First-principles data

PBE predicts that Zn₂STe (P3m1) has a B0 of 46 GPa.